Within HSE06 with spin–orbit coupling, holes in Re2SbO6 (C2/c) is found to have a S at carrier concentration 1e+18 cm⁻³ and T = 900 K of -4 μV K⁻¹, a S at carrier concentration 1e+19 cm⁻³ and T = 900 K of -4 μV K⁻¹, a S at carrier concentration 1e+20 cm⁻³ and T = 900 K of -5 μV K⁻¹ and a S at carrier concentration 1e+21 cm⁻³ and T = 900 K of -8 μV K⁻¹.
Within r2SCAN with spin–orbit coupling, electrons in Pb2Bi2Se5 (P-3m1) (remark: The undoped crystal's own electrons and holes change the coefficient by 10 μV/K or more up to 10¹⁹ per cm³ at 600 K and up to 10¹⁹ at 900 K, and the second set's often at heavier doping and lower temperature too. Those values, of which some even have their sign reversed, hang on the gap, and on giving electrons and holes the same relaxation time. r2SCAN usually makes a gap too narrow. HSE06 gives these bands a gap of 0.30 eV) is found to have a S at carrier concentration 1e+18 cm⁻³ and T = 900 K of 50 μV K⁻¹ and a S at carrier concentration 1e+19 cm⁻³ and T = 900 K of -26 μV K⁻¹.
Electrons in BaZnSn (P63/mmc) was studied in r2SCAN with spin–orbit coupling (remark: The undoped crystal's own electrons and holes change the coefficient by 10 μV/K or more up to 10²¹ per cm³ at 300 K, up to 10²¹ at 600 K and up to 10²¹ at 900 K, and the second set's often at heavier doping and lower temperature too. Those values hang on the overlap, and on giving electrons and holes the same relaxation time. r2SCAN can close a real gap), where its S at carrier concentration 1e+18 cm⁻³ and T = 900 K equals -9 μV K⁻¹.
Within HSE06 with spin–orbit coupling, holes in Ca2Pd3O8 (R-3m) (remark: The holes are so heavy that they may hop rather than move in bands, which the calculation assumes) is found to have a S at carrier concentration 1e+18 cm⁻³ and T = 900 K of 896 μV K⁻¹, a S at carrier concentration 1e+19 cm⁻³ and T = 900 K of 698 μV K⁻¹, a S at carrier concentration 1e+20 cm⁻³ and T = 900 K of 500 μV K⁻¹ and a S at carrier concentration 1e+21 cm⁻³ and T = 900 K of 302 μV K⁻¹.
Within HSE06 with spin–orbit coupling, electrons in Sr2SnS3F2 (Pnma) is found to have a S at carrier concentration 1e+18 cm⁻³ and T = 900 K of -621 μV K⁻¹, a S at carrier concentration 1e+19 cm⁻³ and T = 900 K of -423 μV K⁻¹, a S at carrier concentration 1e+20 cm⁻³ and T = 900 K of -234 μV K⁻¹ and a S at carrier concentration 1e+21 cm⁻³ and T = 900 K of -85 μV K⁻¹.
Electrons in Ba3ScTe5 (P63/mcm) was studied in HSE06 with spin–orbit coupling, where its S at carrier concentration 1e+21 cm⁻³ and T = 900 K equals 9 μV K⁻¹.
Holes in Cs2NiF6 (Fm-3m) was studied in HSE06 with spin–orbit coupling (remark: The holes are so heavy that they may hop rather than move in bands, which the calculation assumes), where its S at carrier concentration 1e+18 cm⁻³ and T = 900 K equals 902 μV K⁻¹, its S at carrier concentration 1e+19 cm⁻³ and T = 900 K equals 704 μV K⁻¹, its S at carrier concentration 1e+20 cm⁻³ and T = 900 K equals 506 μV K⁻¹ and its S at carrier concentration 1e+21 cm⁻³ and T = 900 K equals 310 μV K⁻¹.
Holes in bismuth triborate (BiB3O6) (Pca21) was studied in r2SCAN with spin–orbit coupling, where its S at carrier concentration 1e+18 cm⁻³ and T = 900 K equals 819 μV K⁻¹, its S at carrier concentration 1e+19 cm⁻³ and T = 900 K equals 621 μV K⁻¹, its S at carrier concentration 1e+20 cm⁻³ and T = 900 K equals 422 μV K⁻¹ and its S at carrier concentration 1e+21 cm⁻³ and T = 900 K equals 225 μV K⁻¹.
Holes in 14H-silicon carbide was studied in r2SCAN with spin–orbit coupling, where its S at carrier concentration 1e+18 cm⁻³ and T = 900 K equals 750 μV K⁻¹, its S at carrier concentration 1e+19 cm⁻³ and T = 900 K equals 552 μV K⁻¹, its S at carrier concentration 1e+20 cm⁻³ and T = 900 K equals 355 μV K⁻¹ and its S at carrier concentration 1e+21 cm⁻³ and T = 900 K equals 171 μV K⁻¹.
Within r2SCAN with spin–orbit coupling, holes in Sr6P3N (R-3) (remark: The undoped crystal's own electrons and holes change the coefficient by 10 μV/K or more up to 10¹⁸ per cm³ at 900 K, and the second set's often at heavier doping and lower temperature too. Those values hang on the gap, and on giving electrons and holes the same relaxation time. r2SCAN usually makes a gap too narrow; The holes are so heavy that they may hop rather than move in bands, which the calculation assumes) is found to have a S at carrier concentration 1e+18 cm⁻³ and T = 900 K of 167 μV K⁻¹.
Holes in Bi2MgF12 (P-1) was studied in HSE06 with spin–orbit coupling (remark: The holes are so heavy that they may hop rather than move in bands, which the calculation assumes), where its S at carrier concentration 1e+18 cm⁻³ and T = 900 K equals 882 μV K⁻¹, its S at carrier concentration 1e+19 cm⁻³ and T = 900 K equals 683 μV K⁻¹, its S at carrier concentration 1e+20 cm⁻³ and T = 900 K equals 485 μV K⁻¹ and its S at carrier concentration 1e+21 cm⁻³ and T = 900 K equals 289 μV K⁻¹.
Within r2SCAN with spin–orbit coupling, electrons in Pd2Sb (Cmc21) (remark: The undoped crystal's own electrons and holes change the coefficient by 10 μV/K or more up to 10²¹ per cm³ at 300 K, up to 10²¹ at 600 K and up to 10²¹ at 900 K, and the second set's often at heavier doping and lower temperature too. Those values, of which some even have their sign reversed, hang on the overlap, and on giving electrons and holes the same relaxation time. HSE06 gives these bands no gap) is found to have a S at carrier concentration 1e+18 cm⁻³ and T = 900 K of 8 μV K⁻¹, a S at carrier concentration 1e+19 cm⁻³ and T = 900 K of 8 μV K⁻¹ and a S at carrier concentration 1e+21 cm⁻³ and T = 900 K of 5 μV K⁻¹.
Within HSE06 with spin–orbit coupling, holes in Sr3In4Pb (Cmcm) is found to have a S at carrier concentration 1e+18 cm⁻³ and T = 900 K of 3 μV K⁻¹, a S at carrier concentration 1e+19 cm⁻³ and T = 900 K of 3 μV K⁻¹ and a S at carrier concentration 1e+20 cm⁻³ and T = 900 K of 5 μV K⁻¹.
Electrons in Zn3BeTe4 (I-42m) was studied in HSE06 with spin–orbit coupling, where its S at carrier concentration 1e+18 cm⁻³ and T = 900 K equals -701 μV K⁻¹, its S at carrier concentration 1e+19 cm⁻³ and T = 900 K equals -504 μV K⁻¹, its S at carrier concentration 1e+20 cm⁻³ and T = 900 K equals -312 μV K⁻¹ and its S at carrier concentration 1e+21 cm⁻³ and T = 900 K equals -148 μV K⁻¹.
Holes in AuTe2Cl (Cmcm) was studied in r2SCAN with spin–orbit coupling (remark: The undoped crystal's own electrons and holes change the coefficient by 10 μV/K or more up to 10²⁰ per cm³ at 300 K, up to 10²⁰ at 600 K and up to 10²⁰ at 900 K, and the second set's often at heavier doping and lower temperature too. Those values, of which some even have their sign reversed, hang on the overlap, and on giving electrons and holes the same relaxation time. r2SCAN can close a real gap. HSE06 gives these bands no gap), where its S at carrier concentration 1e+19 cm⁻³ and T = 900 K equals -8 μV K⁻¹.
Holes in BiP5 (P21/m) was studied in r2SCAN with spin–orbit coupling (remark: The undoped crystal's own electrons and holes change the coefficient by 10 μV/K or more up to 10²⁰ per cm³ at 300 K, up to 10²⁰ at 600 K and up to 10²⁰ at 900 K, and the second set's often at heavier doping and lower temperature too. Those values, of which some even have their sign reversed, hang on the overlap, and on giving electrons and holes the same relaxation time. r2SCAN can close a real gap. HSE06 gives these bands no gap), where its S at carrier concentration 1e+19 cm⁻³ and T = 900 K equals -1 μV K⁻¹.
Holes in zinc zirconate (ZnZrO3) (R-3c) was studied in HSE06 with spin–orbit coupling, where its S at carrier concentration 1e+18 cm⁻³ and T = 900 K equals 856 μV K⁻¹, its S at carrier concentration 1e+19 cm⁻³ and T = 900 K equals 658 μV K⁻¹, its S at carrier concentration 1e+20 cm⁻³ and T = 900 K equals 460 μV K⁻¹ and its S at carrier concentration 1e+21 cm⁻³ and T = 900 K equals 268 μV K⁻¹.
Within HSE06 with spin–orbit coupling, holes in TiRuRhGa (F-43m) is found to have a S at carrier concentration 1e+18 cm⁻³ and T = 900 K of 20 μV K⁻¹, a S at carrier concentration 1e+19 cm⁻³ and T = 900 K of 31 μV K⁻¹ and a S at carrier concentration 1e+20 cm⁻³ and T = 900 K of 96 μV K⁻¹.
Within r2SCAN with spin–orbit coupling, electrons in hexagonal Ge2Sb2Te5 (P-3m1) (remark: The undoped crystal's own electrons and holes change the coefficient by 10 μV/K or more up to 10¹⁹ per cm³ at 300 K, up to 10²⁰ at 600 K and up to 10²¹ at 900 K, and the second set's often at heavier doping and lower temperature too. Those values, of which some even have their sign reversed, hang on the gap, and on giving electrons and holes the same relaxation time. r2SCAN usually makes a gap too narrow) is found to have a S at carrier concentration 1e+18 cm⁻³ and T = 900 K of -10 μV K⁻¹, a S at carrier concentration 1e+19 cm⁻³ and T = 900 K of -15 μV K⁻¹ and a S at carrier concentration 1e+20 cm⁻³ and T = 900 K of -64 μV K⁻¹.
Within HSE06 with spin–orbit coupling, holes in Pd(SO4)2 (C2/m) (remark: The holes are so heavy that they may hop rather than move in bands, which the calculation assumes) is found to have a S at carrier concentration 1e+18 cm⁻³ and T = 900 K of 881 μV K⁻¹, a S at carrier concentration 1e+19 cm⁻³ and T = 900 K of 682 μV K⁻¹, a S at carrier concentration 1e+20 cm⁻³ and T = 900 K of 484 μV K⁻¹ and a S at carrier concentration 1e+21 cm⁻³ and T = 900 K of 287 μV K⁻¹.
Holes in InAlTeO6 (P-31c) was studied in HSE06 with spin–orbit coupling (remark: The holes are so heavy that they may hop rather than move in bands, which the calculation assumes), where its S at carrier concentration 1e+18 cm⁻³ and T = 900 K equals 925 μV K⁻¹, its S at carrier concentration 1e+19 cm⁻³ and T = 900 K equals 727 μV K⁻¹, its S at carrier concentration 1e+20 cm⁻³ and T = 900 K equals 528 μV K⁻¹ and its S at carrier concentration 1e+21 cm⁻³ and T = 900 K equals 330 μV K⁻¹.
Within HSE06 with spin–orbit coupling, holes in K2PtTe2 (Immm) is found to have a S at carrier concentration 1e+18 cm⁻³ and T = 900 K of 694 μV K⁻¹, a S at carrier concentration 1e+19 cm⁻³ and T = 900 K of 502 μV K⁻¹, a S at carrier concentration 1e+20 cm⁻³ and T = 900 K of 307 μV K⁻¹ and a S at carrier concentration 1e+21 cm⁻³ and T = 900 K of 141 μV K⁻¹.
Within HSE06 with spin–orbit coupling, holes in MgZn4Se5 (P3m1) is found to have a S at carrier concentration 1e+18 cm⁻³ and T = 900 K of 644 μV K⁻¹, a S at carrier concentration 1e+19 cm⁻³ and T = 900 K of 447 μV K⁻¹, a S at carrier concentration 1e+20 cm⁻³ and T = 900 K of 259 μV K⁻¹ and a S at carrier concentration 1e+21 cm⁻³ and T = 900 K of 116 μV K⁻¹.
Electrons in TiGeTe6 (C2/m) was studied in r2SCAN with spin–orbit coupling (remark: The undoped crystal's own electrons and holes change the coefficient by 10 μV/K or more up to 10¹⁹ per cm³ at 600 K and up to 10²⁰ at 900 K, and the second set's often at heavier doping and lower temperature too. Those values hang on the gap, and on giving electrons and holes the same relaxation time. r2SCAN usually makes a gap too narrow. HSE06 gives these bands a gap of 0.48 eV), where its S at carrier concentration 1e+18 cm⁻³ and T = 900 K equals -19 μV K⁻¹.